DFT results

According to r²SCAN+rVV10, ScPt2Zn (I-4m2) (remark: doubtful: it includes the strain energy of another functional's geometry) has a ΔEf of -0.99 eV per atom. At the r2SCAN level, Cd6S2Se3Te (P31m) shows an a-axis lattice constant of 7.493 angstrom and a c-axis lattice parameter of 7.056 angstrom.